Computed values

Formula, Symmetry, Method, Mean bond length between the Cu site and its 12 nearest neighbours [Å]
TiTaCu2, P2/m, GGA-PBEsol, 2.732